[r2SCAN] lutetium copper cobalt phosphide (LuCuCoP2) (space group I-4m2), (100) slab, 5.6 Å thick film: work function = 4.33 eV